First-principles data

At the PBEsol level, BaWSe4 (I41/amd) shows a lowest zone-centre optic mode frequency (negative when imaginary) of -25.83 cm-1. According to PBEsol, CaMg5Se6 (C2/m) (-1% biaxial strain parallel to (100)) has a lowest zone-centre optic mode frequency (negative when imaginary) of 97.41 cm-1, an average ε∞ of 6.601 and a directionally averaged long-wavelength refractive index of 2.569. At the PBEsol level, YNi (Cmcm) shows a lowest zone-centre optic mode frequency (negative when imaginary) of 131.7 cm-1. According to r2SCAN, KNa2VO4 (I-42m) (at 2.5 GPa) has a lowest zone-centre optic mode frequency (negative when imaginary) of 146.4 cm-1. At the PBEsol level, Mg2Cd3S5 (R-3m) (fixed Mg2Pb3S5 cell) shows a lowest zone-centre optic mode frequency (negative when imaginary) of -94.40 cm-1. According to PBEsol, MgHgTe2 (P3m1) has a lowest zone-centre optic mode frequency (negative when imaginary) of 25.61 cm-1, a mean κ_lat (T = 300 K) of 2.014 W/m-K, an in-plane (⊥ c) lattice thermal conductivity at 300 K of 2.166 W/m-K, a c-axis phonon thermal conductivity κph at T = 300 K of 1.710 W/m-K and a direction-averaged lattice contribution to the thermal conductivity at 300 K with every element isotopically pure of 2.027 W/m-K. According to PET-OMat-S (machine-learned potential), InGa2AlAs4 (Amm2) (uniaxial strain ε = -1% along [100]) has a lowest zone-centre optic mode frequency (negative when imaginary) of 38.59 cm-1. At the r2SCAN level, Mg2C3 (C2/m) (+3% biaxial strain parallel to (100), zero out-of-plane strain) shows a lowest zone-centre optic mode frequency (negative when imaginary) of 207.6 cm-1. According to SevenNet-0 (machine-learned potential), LaPdMnGe2 (I-4m2) (+1% biaxial strain parallel to (110)) has a lowest zone-centre optic mode frequency (negative when imaginary) of 58.96 cm-1. At the HSE06 level, AuSnAs (P3m1) shows a lowest zone-centre optic mode frequency (negative when imaginary) of 88.53 cm-1. According to HSE06, NaBeAs (P-6m2) has a lowest zone-centre optic mode frequency (negative when imaginary) of 122.7 cm-1. According to r2SCAN, AgCuCdSiTe4 (I-4) (+1% biaxial strain parallel to (110)) has a lowest zone-centre optic mode frequency (negative when imaginary) of 35.57 cm-1.